With MEAM (force field), we obtain for Pt3Cu2 (R-3m) (at 12 GPa) a minimum optical phonon frequency ω_min at the Γ point (imaginary modes negative) of 48.91 cm⁻¹. Calculations on ZrSe₂Br₂ (C2/m) with BEEF-vdW yield a V/N of 30.6 Å^3/atom.